Simulation summary

- SrTaS$_3$ (strontium tantalum sulfide) (Pnma): DFT (r2SCAN) mean atoms-in-molecules (AIM) basin volume for Sr 17.8 Å^3, mean atoms-in-molecules (AIM) basin volume for Ta 12.7 Å^3, mean atoms-in-molecules (AIM) basin volume for S 25.2 Å^3